Computed values

Ti2AlN in P63/mmc by r2SCAN+rVV10 -> magnetization M 0.00 μB per atom
Si: silicon with 1 O and 1 H added, and 1 Si removed, in charge state −1, structure cd5640 by PBEsol -> energy difference ΔE with respect to the starting configuration -0.54 eV
CH₂-bridged silicon dimer terminated by H₃CO (left) and NH₂ (right) at a strain of +1% by DFT (PBE) -> strain plus steric repulsion energy 0.48 eV per dimer, ionisation energy 3.50 eV
ThSi₂N₂ in P3̄m1 by DFT (r2SCAN) -> formation enthalpy -1.11 eV/atom
Sr₆Ni₄Ga₂O₁₇ in P6̄m2, NM calculation by r2SCAN+U -> average volume per atom 12.8 Å³/atom
YFeRhSi2 in I-4m2, (112) surface, no spin by r2SCAN+rVV10 -> surface energy 2.34 J/m²
Cu(100) homoepitaxy under +2% strain at 410 K and a deposition rate of 0.02 ML/s by PBE barriers and bonds in kinetic Monte Carlo -> log10(island count per cm2) 12.02, uncovered seed fraction at 1 ML 3.79 %
Cu₃TaTe₄ (copper tantalum telluride) in P4̄3m by hybrid DFT (HSE06) -> calculated band gap Eg 1.79 eV